low-cristobalite SiO2(101) with 4.9 single silanol groups per square nanometre, reaction O-Co(iPr-amd)* + H2 → O-CoH* + HiPr-amd (co-reactant's ligand exchange; following O-H* + Co(iPr-amd)2 → O-Co(iPr-amd)* + HiPr-amd; the grafted Co is bonded to one O and one OH of the surface; iPr-amd = N,N'-diisopropylacetamidinato), 1.63 nm² cell | r2SCAN+rVV10 (remark: not checked against measurements; the reference surface isn't in its lowest form; the reference surface relaxed to a lower form) | adsorption energy before reaction (negative if bound) -0.06 eV | reaction energy (from the separated reactants to the separated products) 1.68 eV | reaction energy (from the separated reactants to the separated products, at the best site found) 1.47 eV | reaction energy (from the separated reactants to the adsorbed products, before desorption) -0.19 eV | desorption energy of the gaseous product 1.86 eV